First-principles data

## elementary step CCHCHCHC* + * → CCHCHCC* + H* on Mo₅Si₃(110) with Si termination
harmonic transition-state theory on r²SCAN+rVV10//rev-vdW-DF2 results
remark: the same calculation in rev-vdW-DF2 missed its lab check on barriers; the barrier may be too low, as DFT didn't follow the whole path; a much lower path may exist
log10 of the forward rate constant in s⁻¹ at 200 °C: -2.1
log10 of the forward rate constant in s⁻¹ at 300 °C: 0.8
log10 of the forward rate constant in s⁻¹ at 400 °C: 2.8
log10 kb (s⁻¹ per site, unit coverages) at 300 °C: 4.1

## N vacancy with added H and F near the interface of Si3N4 on the polar faces of GaN, amorphous Si₃N₄ on GaN(0001) (Ga face), interface no. 1, 1.2 Å from the interface into the Si₃N₄
HSE results
remark: one site in one model
net spin magnetic moment in charge state 0: 1 μ_B
maximum Hirshfeld spin moment on a single atom (Ga), charge state 0: 0.23 μ_B

## Au monomer at an A step (square microfacet) on Zr(0001)
GGA-PBEsol results
shortest distance to an Zr atom at the bottom of the step: 2.77 Å
unsigned Hirshfeld atomic spin moment at the foot of the step: 0.00 μ_B

## SiBrCl₂* → SiBrCl* + Cl* step on ZrSi₂(021) with Si termination and axes c < a < b
RPBE//rev-vdW-DF2 results
remark: the barrier may be too low, as DFT didn't follow the whole path
activation energy (Ea) relative to the adsorbed reactant state: 0.42 eV

## WC (space group P-6m2), Rh migration by the vacancy mechanism, on C's site, paired with a vacancy of C
optB86b-vdW on r²SCAN geometries results
remark: not checked against measurements; an upper bound; activation energies built on it missed their lab check
Em in the (001) plane: 3.68 eV
upper bound on the migration barrier for three-dimensional diffusion: 5.02 eV
peak energy of the highest impurity–vacancy exchange step, measured from the most strongly bound impurity–vacancy pair: 1.17 eV

## zinc-blende boron nitride, C_{N}–Mg_{B} pair, global-minimum configuration found for each charge state
HSE results
remark: not checked against measurements
defect relaxation volume for q = 0: 10.8 Å3
slope of the defect formation energy versus biaxial strain in the (001) plane (tensile positive) for charge state 0: -426 meV/%
rate of change of the formation energy with uniaxial-stress tensile strain along [110], q = 0, lowest value over orientations: -248 meV/%
strain derivative of the defect formation energy for uniaxial stress along [110] (tensile strain positive), charge state 0, maximum over defect orientations: -182 meV/%

## unpassivated a-Al₂O₃, one impact of a neutral 25 eV Ar atom, impacting along the normal, in-plane distances 0.83 Å from O (1.5 Å below the top) and 1.21 Å from Al (1.9 Å below the top), at 0 K, when the force on the projectile peaks
r²SCAN results
remark: not checked against measurements; one trajectory, not a mean; a learned potential made the glass
P.E. w.r.t. the resting slab and a non-interacting projectile: 8.65 eV

## parallel bilayer GaS with AbbA BccB stacking, strain: +2% biaxial, stacking order: bottom → top, anions: uppercase
rev-vdW-DF2 with spin-orbit coupling results
remark: not checked against measurements
ΔV (electrostatic potential averaged over atomic sites, top layer − bottom layer): -11.2 mV

## Zr-substituted Zn₂SnO₄ (P₄₁₂₂) (3.12% Zn-site substitution, [Zr] = 7.7×10²⁰ cm⁻³), periodic array of neutral dopants, site beside 6 O, at the undoped r2SCAN lattice, a competing form, moved to the site beside 4 O, site symmetry 2
r²SCAN results
remark: not checked against measurements
energy relative to the favored configuration with site symmetry 2: 0.26 eV
average bond length around Zr: 1.977 Å
length of the shortest bond to zirconium: 1.963 Å
maximum Zr–ligand bond length: 1.990 Å
distance of Zr from the ideal lattice position: 0.00 Å

## reaction Al(C2H5)(acac)* → Al(C2H5)* + acac* on Al/Cu-terminated θ-CuAl2(101), acac: acetylacetonate
RPBE//rev-vdW-DF2 results
remark: this method puts whole depositions too far uphill
reaction energy E_rxn, non-interacting separate adsorbates: 0.20 eV

## monoclinic zirconium oxide (space group P2₁/c), Hf_{Zr}–Ta_{Zr} pair, charge 0, spin 1/2, about C1 symmetry, nucleus: Ta with 7 O at 2.01 to 2.24 Å, part of the defect and with the most spin
DD-PBE0 on HSE06 geometries results
spin density integrated over the atom's Voronoi cell: 0.642 electrons

## ferroelectric orthorhombic hafnium dioxide, W_{Hf}, charge +1, spin 1/2, about C1 symmetry, nucleus: Hf with 7 O at 2.03 to 2.26 Å, 3.48 Å from the atom with the most spin
DD-PBE0 on HSE06 geometries results
remark: hardly checked against measurements for such a metal; the electron may be partly the host's own; the isotropic part lacks core polarization
A_iso(¹⁷⁷Hf): 8.90 MHz
axial part (A∥ − A_iso)/2 of the ¹⁷⁷Hf hyperfine tensor: 0.40 MHz

## CH₂CHCCCHCHC* dissociation to CHCHCCCHCHC* + H* at the (100) surface of iridium
RPBE//rev-vdW-DF2 results
remark: not checked against measurements
reaction energy E_rxn, non-interacting separate adsorbates: -0.20 eV

## α-cristobalite SiO₂(101) surface with 4.9 single silanol groups per nm², band of the bend of OH bonded to Si (mixed with the Si-O stretch of OH bonded to Si; the 3rd highest in wavenumber of 3 such; 2 modes per cell) at the reacting site before the step Sn-O-H* + HfCl4 → Sn-O-HfCl3* + HCl (earlier: SnCl4 binds at O-H and loses Cl as HCl, then H2O replaces the grafted group's Cl with OH, releasing HCl (three times)), 1.6 nm² surface cell
r²SCAN+rVV10 results
contribution of the assigned motion to the band: 58 %

## interstitial In in amorphous Zn₂SiO₄, for q = +3, averaged over cells with only the lowest-energy site of each counted
r²SCAN results
remark: this method missed its lab check; a learned potential made the glass
shortest interatomic distance from In: 2.05 Å

## a-Ta₂O₅ functionalized with OH at 4.7 groups/nm², surface O atom (bonded to 2 H and Ta; donating an H bond to Cl, donating an H bond to O; 1.1 Å below the adsorbate-free surface's top heavy atom) beside reacted SiMe3Cl (split into C3H9Si (on O) and Cl (with no bond to the surface)), surface concentration Γ = 0.79 nm⁻²
PBEsol ΔSCF on r²SCAN+rVV10 geometries results
remark: its lab check passed, but had no case like this; one small patch, and a learned potential made the glass; the surface is metastable, as it has a lower form; other products may be lower
O 1s core-level binding energy (CLBE, from the surface's pre-adsorption vacuum level, aligned to one measured peak): 537.44 eV
oxygen 1s core-electron binding energy shift (ΔCEBE) from the same level in the substrate: 2.10 eV

## amorphous multicomponent oxide with In, Ga and Zn cations in a mole ratio of 5:1:3, O atom (bonded to 2 In and 1 Zn at 2.00 to 2.20 Å), melt-quench model no. 6, without defects
LAK on r²SCAN geometries results
remark: such values missed their lab check; a learned potential made the glass
C_Q(¹⁷O): 2.89 MHz

## dissociation of adsorbed O₂ into 2 adsorbed O on Ru(101̄5) precovered with 2.4 N,N'-dimethylacetamidinate per nm², 1.69 nm² cell, Me-amd: N,N'-dimethylacetamidinate
optB88-vdW//rev-vdW-DF2 results
remark: the same calculation in rev-vdW-DF2 missed its lab check on clean surfaces' barriers; the clean surface's cell may differ in width
TS energy shift, covered minus clean surface, gas-referenced: 0.50 eV

## dissociation of adsorbed CH₃CH(CH₃)OH into adsorbed CH₃CH(CH₃)O and H on O-precovered Mo(110) (10.7 O atoms per nm²), supercell area of 1.12 nm²
RPBE//rev-vdW-DF2 results
remark: the layer has a lower arrangement that the search missed
activation energy (Ea) relative to the adsorbed reactant state: 0.80 eV
TS energy shift, covered minus clean surface, gas-referenced: 0.29 eV

## a shorted capacitor of wurtzite AlN (0001) between Ru(0001) electrodes, 8 cation planes thick, hcp Ru strained to fit the film, abrupt single-domain model, with 1/3 H added for each outermost cation at its top interface, at the top electrode
TASK on r²SCAN+rVV10 geometries results
remark: the same calculation in r2SCAN+rVV10 missed its lab check; sensitive to the k-mesh; includes any change in the interface's bonding
n-type Schottky barrier for P away from the electrode relative to P toward it: 0.03 eV

## β-Si3N4(0001) with 6.0 NH2 and 6.0 NH per nm², etch step (*N)2(*NH)Sn(NH2) + HF(g) + H2O(g) → (*N)2(*NH)SnF + H2O(g) + NH3(g) (HF replacing NH2, with H2O as the proton's relay; Sn in place of the reacting Si atom), 1.50 nm² cell
rev-vdW-DF2//r²SCAN+rVV10 results
remark: not checked against measurements; a proton is already shared or passed in the adsorbed state
energy of co-adsorption of both molecules prior to reaction (exothermic negative): -1.45 eV

## gas-phase dissociative ionization e⁻ + Sc(NEtMe)2(OH) → Sc(NEtMe)2 + OH⁺ + 2 e⁻
B2GP-PLYP-D3(BJ)//ωB97X-D3(BJ) results
remark: not checked against measurements
0 K thermochemical limit for the reaction: 18.50 eV

## formation of Hf(CH₃O)₃(HCHO) and NH₃ from Hf(CH₃O)₄ and NH₂ via gas-phase abstraction
ωB97X-D3(BJ) results
r(C–H) of the reacting bond in the first reactant: 1.10 Å
Mayer bond index for the C-H bond that reacts in the first reactant: 0.98
Hirshfeld partial charge on the Hf atom of the first reactant: 0.88 e
C Hirshfeld charge (reaction site, first reactant): -0.03 e

## gallium(III) nitride (GaN), Be_{Ga}–S_{N} pair, charge state 0
r²SCAN results
average net Bader charge of 3 nitrogen atoms at a distance of 2.2 Å from the defect centre: -1.75 e
average net Bader charge of 2 gallium atoms at a distance of 2.8 Å from the defect centre: 1.54 e
net atomic charge from Bader analysis for one Ga atom 2.9 Å from the center of the defect: 1.55 e
average net Bader charge of 4 gallium atoms at a distance of 3.2 Å from the defect centre: 1.61 e
average net Bader charge of 2 gallium atoms at a distance of 3.6 Å from the defect centre: 1.61 e
average net Bader charge of 2 gallium atoms at a distance of 3.8 Å from the defect centre: 1.61 e